* orthorhombic AuPdV in Pmmm, -1% uniaxial strain along [001]: GGA-PBEsol DOS near E_F (about ±0.2 eV) 0.755 states/eV per atom, strain energy 1.122 meV atom⁻¹, uniaxial stress σ (positive in tension) -2.405 GPa
* trigonal HgCd5SSe5 in P3m1: PET-MAD-S 1.6 (machine-learned potential) (remark: without LO-TO splitting) highest Γ-point phonon frequency 266 cm-1
* orthorhombic HgPb2SeTe2 in Imm2: LDA (VWN) DOS near E_F (about ±0.2 eV) 0.353 states/eV per atom
* orthorhombic GaAl5P5As in Pmm2, +2.25% shear strain between [001] and [010]: HSE average nearest-neighbor distance ⟨d_NN⟩ 2.371 Å, shortest Ga–X distance (X in the first shell) 2.367 Å, distance from Ga to its farthest first-shell neighbor 2.388 Å
* 2H-CuAlO2 in P63/mmc, +2.4% uniaxial strain along [11-20]: PET-OMat-S (machine-learned potential) strain energy 4.306 meV atom⁻¹, uniaxial stress σ (positive in tension) 5.525 GPa
* rhombohedral SnLa2Br2 in R-3m, +1% biaxial strain in the (0001) plane: DFT-LDA calculated minimum vertical band gap 0.460 eV
* rhombohedral MoTiS3Se in R3m: r2SCAN+rVV10 DOS near E_F (about ±0.2 eV) 0.344 states/eV per atom
* orthorhombic Ga3PtY4 in Imm2, at 1 GPa: HSE volume 23.3 A^3/atom